DFT results

Formula; Symmetry; System; Theory; Remark; Result
Sn4Se5S3; Cm; -; DFT-LDA; -; hole conductivity effective mass (directional harmonic mean) 0.745 m_0
AuNaBr2; R-3m; under 0.5 GPa pressure; GLLB-SC; doubtful; hole conductivity effective mass (directional harmonic mean) 1.082 m_0
B2NP; P-4m2; -; GFN1-xTB (tight binding); -; "hole conductivity effective mass (directional harmonic mean) 0.403 m_0; Voigt–Reuss–Hill shear modulus 190.8 GPa; Hill-averaged Young's modulus 450.6 GPa; single-crystal elastic constant C11 512.4 GPa; single-crystal elastic constant C12 48.36 GPa"
cubic lanthanum aluminium oxide; Pm-3m; -2% (111) biaxial strain; PBE+D4; doubtful; hole conductivity effective mass (directional harmonic mean) 0.909 m_0
Ti2ZrHfO8; Cm; -; DFT (PBEsol); doubtful: this method may have relaxed the cell to another structure than the given one; hole conductivity effective mass (directional harmonic mean) 2.852 m_0
InB5N6; Amm2; -; PBE+D3(BJ); doubtful: the gap is so narrow that the bands may be inverted; hole conductivity effective mass (directional harmonic mean) 0.851 m_0
YAH (yttrium monoaluminate); -; -; DFT (PBEsol); -; hole conductivity effective mass (directional harmonic mean) 1.159 m_0
PdNa2C2; P-3m1; -; DFT (PBEsol); doubtful; hole conductivity effective mass (directional harmonic mean) 0.757 m_0
InSc7N8; C2/m; uniaxial strain ε = +1.5% along [010]; DFT (PBE); -; "hole conductivity effective mass (directional harmonic mean) 0.377 m_0; ΔE vs. the undeformed cell 2.260 meV atom⁻¹; σ_uniaxial (tensile > 0) 4.172 GPa"
InSc4YN6; C2/m; -; DFT-LDA; -; hole conductivity effective mass (directional harmonic mean) 0.468 m_0
PbSi5Ge5C; Cm; -; LAK; -; hole conductivity effective mass (directional harmonic mean) 0.123 m_0
Ti2HfBa3O9; Cmm2; -; rVV10; doubtful; hole conductivity effective mass (directional harmonic mean) 1.297 m_0
BiSnSbTe4; -; freestanding sheet, -1.5% in-plane biaxial strain; DFT (PBE); -; "hole conductivity effective mass (directional harmonic mean) 0.176 m_0; ΔE vs. the undeformed cell 3.241 meV atom⁻¹; mean normal membrane stress (tension positive) -1.481 N/m"
Pb2P2S7; C2; -; DFT (PBEsol); -; hole conductivity effective mass (directional harmonic mean) 1.121 m_0
NbTaO5; Pmm2; +2% (001) biaxial strain; DFT (PBEsol); -; hole conductivity effective mass (directional harmonic mean) 1.893 m_0
Be2HgCdSe4; P3m1; -; DFT (PBE); -; hole conductivity effective mass (directional harmonic mean) 0.278 m_0
NbHfNO3; P2_1; -; SCAN; doubtful; hole conductivity effective mass (directional harmonic mean) 1.637 m_0
BaSnO2; Cmc21; -; rVV10; -; hole conductivity effective mass (directional harmonic mean) 0.594 m_0
plumbous chloride; P4_2/mnm; lattice parameters set to CaCl2 values; DFT (PBE); -; hole conductivity effective mass (directional harmonic mean) 1.010 m_0
LuH3O3; P63; +3% biaxial strain in the (11-20) plane; TPSS; doubtful: the cell may not be fully relaxed; "hole conductivity effective mass (directional harmonic mean) 1.023 m_0; ΔE vs. the undeformed cell -1.793 meV atom⁻¹; average in-plane normal stress (+ tensile, − compressive) 5.667 GPa"
Pb5Se4Te; C2/m; under 0.5 GPa pressure; DFT (PBEsol); doubtful: the gap is so narrow that the bands may be inverted; hole conductivity effective mass (directional harmonic mean) 0.095 m_0
monoclinic hafnium(IV) oxide; -; -; r2SCAN+rVV10; -; hole conductivity effective mass (directional harmonic mean) 2.509 m_0
GaB2N2As; Cm; +2.4% (001) biaxial strain; DFT (PBEsol); doubtful; hole conductivity effective mass (directional harmonic mean) 0.308 m_0
MgCdGa4O8; F-43m; -2% uniaxial strain along [110]; DFT (PBEsol); doubtful; hole conductivity effective mass (directional harmonic mean) 1.033 m_0